compound & symmetry & case & method & remark & result \\
\hline
hydroxylated monoclinic HfO2(-111), with 2.3 terminal OH and 2.3 bridging OH per nm² & - & etch step HF(g) → F (on 1 Hf) + H (on 1 O) (HF splitting its H-F bond, starting over Hf and O), 1.31 nm² cell & r2SCAN+rVV10 & not checked against measurements & reaction energy from the separated reactants to the product -1.79 eV \\
amorphous InGaZnO₄ & - & O atom (bonded to 1 In, 1 Ga and 1 Zn; to 2 In, 1 Ga and 1 Zn without the defect; 3.12 Å from the defect) at an O vacancy (charge 0; the missing O was bonded to 2 In, 1 Ga and 1 Zn; nearest metals In at 1.9 Å, Zn at 2.0 Å, Ga at 2.0 Å, In at 2.1 Å and Zn at 3.3 Å) & LAK on r2SCAN geometries & such values missed their lab check; a learned potential made the glass & ¹⁷O NMR quadrupolar coupling parameter C_Q 4.37 MHz \\
amorphous Ga-Zn oxide (Ga:Zn = 1:5) & - & Zn atom (with a share of the trapped electrons; neighbours O at 1.96 and 2.07 Å; nearest metal Zn at 2.41 Å; 3.46 Å from the defect) at interstitial H (charge -1; as a hydroxyl; nearest metals Zn at 2.5 Å, Zn at 2.5 Å, Zn at 2.6 Å, Zn at 2.6 Å and Zn at 3.1 Å) & r2SCAN ΔSCF & not checked against measurements; a learned potential made the glass; metals trap two of the electrons, and in HSE06 such forms are almost never as stable as charge +1; includes a lasting rearrangement of the glass; without the cell's charged background, about 0.2 eV higher per unit of positive charge & E_B(Zn 2p) − ⟨E_B(Zn 2p, defect-free film)⟩ 0.24 eV \\
polar orthorhombic (Pca21) Hf0.5Zr0.5O2 with Lu on 6.25% of the cation sites and compensating vacancies on 1.56% of the O sites & - & (111) film at +2% biaxial strain, one quasi-random Hf15Zr15Lu2O63 cell & r2SCAN+rVV10 & not checked against measurements & lattice parameter a 5.297 angstrom; unit-cell parameter b 5.092 angstrom; lattice constant c 5.121 angstrom \\
CH₃-capped (101) facet of SiO₂ in the α-cristobalite phase with 4.9 Si–CH₃ bonds per nm² & - & O atom (in O2; bonded to O, and to C of the surface) of reacted O2 (turned into CH3O2 (with CH3 from the slab, on Si)), coverage 0.61 per nm² & PBEsol ΔSCF on r2SCAN+rVV10 geometries & its lab check passed, but had no case like this; other products may be lower; less sure, as electrons probably drifted into a level that the hole pulls down & oxygen 1s ionisation energy referred to the adsorbate-free surface's vacuum level after calibration against a single measured line 538.87 eV; O 1s core-level shift with respect to the substrate line 2.07 eV \\
zincblende SiGe & - & B–vacancy complex (BGe–VSi), an ordered alloy, net spin 2 μB at charge -1 and 1 μB at charge -2 & r2SCAN & the spin is unsure; the pair isn't bound at some charges; such energies were too low in their lab check & vertical transition energy for radiative electron capture, initial charge state -1 0.07 eV; vertical defect-to-conduction-band transition energy, initial charge -2 0.25 eV; vertical emission energy for radiative capture of a hole by the defect in charge state -2 0.52 eV; vertical optical transition energy for hole ionization at q = -1 0.70 eV \\
gas-phase ion-pair formation e⁻ + iPr-amd → CH3CHNC(CH3)NCH(CH3)2⁺ + CH3⁻ + e⁻ & - & parent molecule: the neutral radical of the N,N'-diisopropylacetamidinato ligand & B2GP-PLYP-D3(BJ)//ωB97X-D3(BJ) & not checked against measurements & 0 K thermochemical limit for the reaction 8.96 eV \\
alpha-Al2O3 & R-3c & interstitial Ru, net spin 2 μB at charge 0 and 1 μB at charge -1 & HSE06 & the spin is unsure; one charge is never the lowest (negative U) & (0/−) level relative to the valence band maximum 6.68 eV; (0/−) level's depth below the conduction band minimum 1.44 eV \\